formula	system	functional	remark	result
bare Ge(111), with adatoms and rest atoms (2×2)	etch step NF3(g) → F (on 1 Ge) + NF2 (near the surface, with no covalent bond to it) (NF3 breaking its N-F bond), cell area 1.66 nm²	r2SCAN+rVV10	the path was followed in a higher electronic state	zero-point correction to ΔEr, infinitely separated reactants to product -0.04 eV
reaction Mo((CH3)3CN)(N(CH3)2)2* → Mo((CH3)3CN)(N(CH3)2)* + N(CH3)2* on Si-terminated tetragonal MoSi2(112)	-	harmonic transition-state theory on rev-vdW-DF2	this method missed its lab check on barriers; the barrier may be too low, as DFT didn't follow the whole path	log10(k1/s⁻¹), forward step, T = 200 °C 11.3; log10(k1/s⁻¹), forward step, T = 300 °C 11.7; log10(k1/s⁻¹), forward step, T = 400 °C 11.9; lg(k_rev/s⁻¹) at 300 °C, site-normalised, unit coverages 4.1
dimethylaluminum chloride (DMAC) adsorbed on F-terminated Si(111) with one F per outermost Si atom	adsorbed without dissociation, 0.87/nm²	ωB97M-V//r2SCAN+rVV10	not checked against measurements; an idealized termination; at best metastable, as a reacted form is lower in r2SCAN+rVV10	adsorption energy relative to ½ [AlMe2Cl]2 0.18 eV
clean Ru(0001)	N atom (in C2H6N; bonded to 2 C, and to 2 Ru of the surface; one of 2 alike) of the adsorbed product of the step Ti(NMe2)3* → Ti(NMe2)2* + NMe2* (earlier: Ti(NMe2)4 dissociates at its bond to NMe2), surface coverage 0.99 nm⁻²	PBEsol ΔSCF on r2SCAN+rVV10 geometries	not checked against measurements; the product may have lower forms	Fermi-referenced N 1s BE plus the adsorbate-free surface's work function, minus the 1s BE of nitrogen bonded to 2 C and Ti in gas-phase TDMAT 0.90 eV
2H-MoTe2	Cl_i center	DD-RSH-CAM	a lower state may be missing; this method missed its lab check	(-/+) CTL above the VBM 0.30 eV; (-/+) CTL below the CBM 0.84 eV
amorphous SiO2 with 4.1 OH/nm²	reaction O-[C5H13O2Si]* + Mo(NtBu)2(NMe2)2 → O-Mo(NtBu)2(NMe2)* + [C5H13O2Si]NMe2 (Mo(NtBu)2(NMe2)2 = bis(tert-butylimido)bis(dimethylamido)molybdenum) at a full inhibitor layer of trimethoxy(propyl)silane (bound by Si(nPr)(OMe)3 + H* → SiC5H13O2* + CH4O; 2.8 per nm²), at a gas pressure of 10 Pa, in a 1.45 nm² simulation cell	transition-state theory on ωB97M-V//r2SCAN+rVV10	not checked against measurements; from a constrained structure, not a true saddle; one patch of a glass that a learned potential made; the slab has a lower form; with estimated vibrations	Ea(from adsorbed state, 250 °C) in the Arrhenius rate law 4.53 eV; common logarithm of the forward reaction rate coefficient (per second, from the adsorbed state) at 250 °C -35.8; log10 of the reactive sticking coefficient at 250 °C -47.4
a-InGaZnO4 cooled at a rate of 270 × 10¹² K/s	Ga atom (bonded to 4 O; 2.26 Å from the defect) at interstitial H (charge -1; as a hydroxyl; nearest metals Ga at 2.3 Å, Ga at 2.3 Å, Zn at 2.4 Å, Zn at 2.5 Å and In at 3.2 Å)	r2SCAN	not checked against measurements; a learned potential made the glass; metals trap two of the electrons, and in HSE06 such forms are almost never as stable as charge +1; includes a lasting rearrangement of the glass; without the cell's charged background, about 0.2 eV higher per unit of positive charge; with the core hole its sign may differ	initial-state ΔBE(Ga 1s) vs. the Ga mean in the defect-free film -0.26 eV; initial-state ΔBE(Ga 1s) vs. the same atom without the defect 0.17 eV
non-crystalline In–Ga–Zn oxide with [In]:[Ga]:[Zn] = 2:1:2	O atom (neighbours In at 2.07 Å (which has 5 O), Zn at 2.08 Å (4 O), In at 2.17 Å (5 O); 2.79 Å from the defect) at an O vacancy holding one H (charge +1; as H on metal; the missing O was bonded to 3 In and 1 Ga; nearest metals Ga at 1.9 Å, In at 2.2 Å, In at 2.4 Å, In at 2.5 Å and Ga at 3.4 Å)	LAK ΔSCF on r2SCAN geometries	not checked against measurements; a learned potential made the glass; without the cell's charged background, about 0.2 eV higher per unit of positive charge	O 1s core-level shift (CLS) from the mean O binding energy in the pristine film -0.45 eV